Simulation summary

hydroxylated anatase TiO2(001), with 4.7 terminal OH per nm², C atom (in C3H6O; bonded to 3 H and C; one of 2 alike) of reacted acetone (turned into C3H7O2 (with OH from the slab, on Ti)), coverage 0.78 per nm²; r2SCAN+rVV10 (remark: the real surface's full reconstruction is left out; other products may be lower); C–H bond length: 1.09 Å; interatomic distance between bonded C atoms: 1.52 Å; height h above the top non-H atom of the adsorbate-free slab: 2.3 Å
bare α-Al2O3(0001), C atom (in C11H10Co2O5; bonded to 3 H and C; one of 3 alike) of the adsorbed product of the step CCTBA → CO* + C11H10Co2O5* (CCTBA dissociates at its Co-C bond), coverage 0.73 per nm²; r2SCAN+rVV10 (remark: the product may have lower forms); C–H bond length: 1.09 Å; interatomic distance between bonded C atoms: 1.54 Å; height h above the top non-H atom of the adsorbate-free slab: 4.4 Å
SiO2(101) (α-cristobalite, OSiMe3: 2.4 nm⁻², OH: 2.4 nm⁻²), C atom (in a molecule with no bond to the surface; bonded to H, C and N; one of 2 alike) of intact adsorbed 1,3-dimethylimidazol-2-ylidene, coverage 0.61 per nm²; r2SCAN+rVV10 (remark: one of several forms of this termination); C–H bond length: 1.08 Å; interatomic distance between bonded C atoms: 1.36 Å; C–N bond length: 1.38 Å; height h above the top non-H atom of the adsorbate-free slab: 0.8 Å